{"formula": "Mo", "sg": "Pm3̄n", "case": "(0 0 1) surface plane, 5.6 Å thick film", "xc": "r²SCAN+SOC", "surface energy [J/m²]": 3.14, "lab value": "Mo (Im-3m): mean surface energy 1.96 J/m² (solid at melting point)"}
{"formula": "MoPt2-type WPt₂", "case": "tungsten-site tin (SnW), 1/9 substitution", "xc": "r²SCAN+SOC", "N(E) within ~0.4 eV of E_F [states/eV per atom]": 0.491}
{"formula": "TaMoSe4", "case": "Cl substituting for Se (next to 3 Ta) in a sheet, 1 in 24", "xc": "PBEsol", "energy of substitution [eV]": -0.75}
{"formula": "Pb4SnS3Se2", "sg": "Imm2", "case": "(100) surface, 8.4 Å film", "xc": "HSE06", "surface energy [J/m²]": 0.17}
{"formula": "Ca2AgAuAs2", "sg": "P-6m2", "case": "(11-20) surface, 6.6 Å film", "xc": "HSE06", "remark": "doubtful: it includes the strain energy of another functional's geometry", "surface energy [J/m²]": 0.86}
{"formula": "TiV13Co2", "sg": "Cm", "case": "close pair", "xc": "PBEsol", "remark": "doubtful: the cells may differ in a second way, such as a distortion that only some of them made, so their differences needn't come from the stated change", "defect pairing energy (negative when pairing is favourable) [eV]": -0.313}
{"formula": "In₅GaSe₃S₃", "sg": "Cm", "case": "isolated sheet, thickness 1 layer", "xc": "r²SCAN+D3(BJ)-ATM", "average electron effective mass [m0]": 0.24}
{"formula": "Mg₂SeTe", "sg": "I4̄2d", "case": "(1 1 0) surface plane, 17.5 Å thick film", "xc": "HISS", "remark": "doubtful: it includes the strain energy of another functional's geometry", "surface energy [J/m²]": 0.44}
{"formula": "Cd₃ZnSSe₃", "sg": "Pm", "case": "neutral sulfur-site vacancy (VS), 32-atom supercell, elemental reference states", "xc": "optB88-vdW", "remark": "doubtful: it includes the strain energy of another functional's geometry", "energy of formation [eV]": 2.69}
{"formula": "LaYBC₂", "sg": "I4mm", "xc": "r2SCAN", "unit cell dimension a [Å]": 3.798, "unit-cell parameter c [Å]": 11.05, "density [g/cm^3]": 5.473, "avg. NN distance r_NN [Å]": 1.861, "shortest nearest-neighbor distance [Å]": 1.474}
{"formula": "NiMoO₄", "sg": "Cmcm", "case": "(1 1 0) surface plane, 4.7 Å thick film", "xc": "optB88-vdW", "VBM depth below vacuum [eV]": 6.93}
{"formula": "V₃Co", "sg": "Pm3̄n", "xc": "optB88-vdW", "N(E) within ~0.4 eV of E_F [states/eV per atom]": 1.093}
{"formula": "In₃Te₄", "sg": "R3̄m", "case": "indium-site magnesium (MgIn) (site 2 of 2), 1/12 substitution", "xc": "r²SCAN+D3(BJ)", "unit cell dimension a [Å]": 4.273, "unit-cell parameter c [Å]": 41.06, "average bond length at the dopant site (6 nearest neighbors) [Å]": 2.988, "relative change in mean atomic volume [%]": -0.024}
{"formula": "KInH", "sg": "R3̄m", "case": "(112̄0) surface plane, 5.1 Å thick film", "xc": "r2SCAN", "remark": "doubtful: it includes the strain energy of another functional's geometry", "surface energy [J/m²]": 0.37}
{"formula": "LaNi₂SnP", "case": "thin film exposing the (100) face, ca. 11 Å thick, in the ordered crystal's own setting, outermost La sites occupied by Y", "xc": "PBEsol", "avg. NN distance r_NN [Å]": 2.468, "separation of the outermost nuclei along the surface normal [Å]": 8.941, "nearest-neighbour distance from a substitution site to the rest of the slab [Å]": 2.800}
{"formula": "chalcopyrite-ordered InGaAs₂", "xc": "HSE06", "unit cell dimension a [Å]": 5.905, "unit-cell parameter c [Å]": 11.73, "density [g/cm^3]": 5.432, "avg. NN distance r_NN [Å]": 2.512, "shortest nearest-neighbor distance [Å]": 2.470}